First-principles data

Calculations on Si-H bond cleavage in Si(GeH₃)(SiH₃)(OH)-H (a cluster model of SiGe) by F⁻ in aqueous solution (3 extra explicit H2O, [etchant] = 1 M, associative pathway) with r2SCAN-D4/SMD//B3LYP-D4 (remark: this method missed its lab check; the change with temperature is unreliable) yield a decadic logarithm of the Eyring–Polanyi rate per bond in s⁻¹ at 80 °C with etchant at 1 mol dm⁻³ of 0.6. Calculations on HF₂⁻-mediated Si–Ge bond scission in the SiGe model cluster SiH₂F-GeH₃ in water (3 extra explicit H2O, [etchant] = 1 M, associative pathway) with r2SCAN-D4/SMD//B3LYP-D4 (remark: this method missed its lab check; the change with temperature is unreliable; ωB97M-V's barriers for Ge and SiGe are far above those from measured etch rates) yield a decadic logarithm of the Eyring–Polanyi rate per bond in s⁻¹ at 80 °C with etchant at 1 mol dm⁻³ of 4.9. Calculations on the aqueous cleavage of the Si-N bond of Si(NH2)2F-NHSiH3 (a cluster model of silicon nitride) by water (3 further explicit waters, in pure water, associative path) with r2SCAN-D4/SMD//B3LYP-D4 (remark: this method missed its lab check; the change with temperature is unreliable; ωB97M-V's Si-N barriers are far below those from measured etch rates) yield a log10 of the pseudo-first-order Eyring rate constant per bond in s⁻¹ at 80 °C in pure water of 5.2 and a log10 of the pseudo-first-order Eyring rate constant per bond in s⁻¹ at 160 °C in pure water of 4.6. Calculations on HCl-mediated Ga–N bond scission in the GaN model cluster Ga(OH)₂(H₂O)-NHGa(OH)₂(H₂O) in water (with 3 extra waters treated explicitly, 1 mol L⁻¹ preassembled etchant, metal first coordinates the incoming group) with r2SCAN-D4/SMD//B3LYP-D4 (remark: this method missed its lab check; the change with temperature is unreliable; the metal has fewer neighbors than in many solids, so may react far more easily than its film; the metal may hold too few waters; ωB97M-V's barriers on metals are below measured ones; forms with a further bridge, which can be much lower, were left out) yield a log10(k_Eyring/s⁻¹) per bond at 80 °C with 1 mol/L pre-associated etchant of 4.8. Calculations on water-induced rupture of the Ge–Ge bond in the model germanium cluster GeH₂(GeH₃)-GeH₃ with the aid of NH₃ in aqueous medium (3 extra explicit H2O, [etchant] = 1 M, direct route, no adduct) with PBE0-D3(BJ)/SMD//B3LYP-D4 (remark: this method missed its lab check; the change with temperature is unreliable; ωB97M-V's barriers for Ge and SiGe are far above those from measured etch rates) yield a decadic logarithm of the Eyring–Polanyi rate per bond in s⁻¹ at 80 °C with etchant at 1 mol dm⁻³ of -8.3. With ωB97M-V/C-PCM//B3LYP-D4, we obtain for Si–N bond rupture upon H₃PO₄ attack on the silicon nitride model compound Si(NHSiH₃)(NH₂)₂-NHSiH₃ in aqueous media (3 extra explicit H2O, [etchant] = 1 M, associative pathway) (remark: this method missed its lab check; the change with temperature is unreliable; probably overstates the barrier, as another protonated group would leave first; ωB97M-V's Si-N barriers are far below those from measured etch rates) a decadic logarithm of the Eyring–Polanyi rate per bond in s⁻¹ at 80 °C with etchant at 1 mol dm⁻³ of 4.3 and a decadic logarithm of the Eyring–Polanyi rate per bond in s⁻¹ at 160 °C with etchant at 1 mol dm⁻³ of 5.6. With ωB97M-V/C-PCM//B3LYP-D4, we obtain for the aqueous cleavage of the Si-O bond of Si(OH)-O at a corner of the cage Si4O6, whose other corners bear H (a cluster model of SiO2) by OH⁻ (3 extra explicit H2O, [etchant] = 1 M, associative pathway) (remark: this method missed its lab check; the change with temperature is unreliable) a decadic logarithm of the Eyring–Polanyi rate per bond in s⁻¹ at 80 °C with etchant at 1 mol dm⁻³ of 3.5. With LC-ωPBE-D3(BJ)/SMD//B3LYP-D4, we obtain for the aqueous cleavage of the Si-Si bond of Si(SiH3)(OH)F-SiH3 (a cluster model of silicon) by F⁻ (3 further explicit waters, etchant at 1 mol/L, associative path) (remark: this method missed its lab check; the change with temperature is unreliable) a decadic logarithm of the Eyring–Polanyi rate per bond in s⁻¹ at 80 °C with etchant at 1 mol dm⁻³ of 1.2.